Simulation summary

An added F atom (bonded to 1 Si at 1.57 Å; 5.7 Å into the amorphous SiO2 from the interface) at an O vacancy with added F (charge +1; 5.7 Å into the amorphous SiO2 from the interface) in a stack of amorphous SiO2 on an amorphous InGaZnO4 substrate was studied in HSE06 ΔSCF (remark: atoms' shifts narrowly missed their lab check; one small model of the interface), where its F 1s BE vs. amorphous InGaZnO4 VBM (calibrated to one measured line) equals 683.83 eV. The band of the O-H stretch of weakly hydrogen-bonded OH bonded to Si (the lower in wavenumber of 2 such; one mode per cell) at the reacting site before the step O-H* + Hf(MeCp)2Me(OMe) → O-Hf(MeCp)2(OMe)* + CH4 on α-cristobalite SiO2(101) with 4.9 single silanols per nm² (1.6 nm² cell) was studied in DFT-PBEsol (remark: not checked against measurements), where its infrared intensity per cell for polarization perpendicular to the surface equals 15 km/mol. Within LDA on r2SCAN+rVV10 geometries, the Mo(110)/w-Al0.67Sc0.33N(0001)/Mo(110) capacitor in short circuit (8 cation planes thick, ordered alloy with zigzag chains of the rarer cation, bcc Mo strained to fit the film, abrupt single-domain model, with Hf in place of all the outermost cations at its top interface, polarized away from the top interface) (remark: not checked against measurements) is found to have an Ez in the film (+z along the out-of-plane polarization) of 2.3 MV/cm. Within PBEsol on HSE06 geometries, a carbon–lithium defect pair (C_O–Li_i) in monoclinic Ga2O3 (charge 0, spin 1/2, on the O site with 4 Ga at a mean 2.01 Å, about C1 symmetry, nucleus: C with 4 Ga at 1.92 to 2.23 Å and 1 Li at 2.17 Å, part of the defect and with the most spin) (remark: this charge is never the stable one) is found to have a ¹³C Fermi contact term a of 49.5 MHz, a dipolar ¹³C hyperfine coupling constant T (A∥ = a_iso + 2T) of 53.8 MHz and a spin-up minus spin-down electron count in the atom's Voronoi cell of 0.619 electrons.